crystal  system  functional  remark  result
N_O in amorphous Ga-Zn oxide (Ga:Zn = 5:1)  O site, first coordination shell in the undefected structure: 3 Ga at 1.83, 1.86, 1.93 Å  HSE06 (relaxed in HSE06)  a learned potential made the glass; not checked against measurements, and a related check on crystals missed; one site in one model; includes a lasting rearrangement of the glass  defect correlation energy U_eff 0.24 eV
interstitial O2 molecule in amorphous In-Ga-Zn oxide (In:Ga:Zn = 1:1:2)  void-adjacent site where it sits as triplet O2 in charge state 0, neither O bonded to a metal  HSE06 (relaxed in HSE06)  a learned potential made the glass; not checked against measurements, and a related check on crystals missed; one site in one model; includes a lasting rearrangement of the glass  defect correlation energy U_eff -0.38 eV
O vacancy near the interface of HfO2/SiO2 on Si(110)  interface 2: first SiO2/HfO2 interface, depth in amorphous HfO2: 0.9 Å, nearest neighbors of site: 3 Hf  r2SCAN  one site in one model; a lower structure may be missing; the same calculation in HSE06 missed its lab check  effective U for charge state +1 -0.05 eV
amorphous InGaZnO4 containing one interstitial O2 molecule  cavity-adjacent position occupied in the 0 charge state by spin-triplet O2, with a 2.25 Å Zn–O bond and the second O uncoordinated by metal  HSE06  a learned potential made the glass; not checked against measurements, and a related check on crystals missed; one site in one model  defect correlation energy U_eff 0.40 eV
O vacancy near the SiO2/4H-SiC(11-20) interface  1.7 Å from interface 2 in a-SiO2, coordinated by 2 Si  HISS  one site in one model; the defect moves or rebonds away from this site; the same calculation in HSE06 missed its lab check  effective U for charge state +1 0.03 eV; effective U for charge state 0 2.45 eV
oxygen vacancy (V_O) in the vicinity of the SiO2/Si(111) interface  3.8 Å from interface 2 in a-SiO2, coordinated by 2 Si  r2SCAN  one site in one model; the same calculation in HSE06 missed its lab check  effective U for charge state +1 -1.76 eV
interstitial O2 molecule in amorphous In-Ga-Zn oxide (In:Ga:Zn = 1:4:1)  site: beside a void, species at charge 0: triplet O2, metal bonds: Zn at 2.44 Å for one O, none for the other O  DD-PBE0  a learned potential made the glass; not checked against measurements, and a related check on crystals missed; one site in one model  defect correlation energy U_eff -0.63 eV
H interstitial near the interface of pseudomorphic Al0.25Ga0.75N with GaN(0001)  in GaN, 5.3 Å from the Ga-face GaN(0001)/Al0.25Ga0.75N interface (no. 1), bonded to 1 N for q = +1 and 3 Ga for q = -1  HISS  one site in one model; the same calculation in HSE06 missed its lab check  effective U for charge state 0 -1.87 eV